Computed values

According to PBEsol, O at the coincidence boundary between Ru (0001) and 3C-SiC (111) terminated by Si (one solute atom per 0.76 nm², matched at 4:3 surface cells, rotated by 30°, SiC strained by 1.4% and 1.4%) (remark: the same calculation in r2SCAN missed its lab check; an idealized interface, with no sites tried inside the SiC) has a solute-induced change in the work of separation per solute atom in the Rice-Wang model, solute on the Ru side after fracture (negative = embrittling) of -1.84 eV.
According to r2SCAN, Ni1 Sc2 (No. 227) has a cell parameter a of 12.065 Å. Measurements on it find a = 12.12 Å (Ti2Ni type).